First-principles data

formula  space group  system  method  result
Cs2Ni(CN)4  I4/mcm  -  HSE06  computed VBM–CBM gap 2.98 eV
tetragonal Al2 Fe2 Os2 Ti1 W1(1 1 0) surface  I$\bar{4}$2d, no. 122  non-spin-polarized  r²SCAN  E$_{surf}$ 3.12 J m-2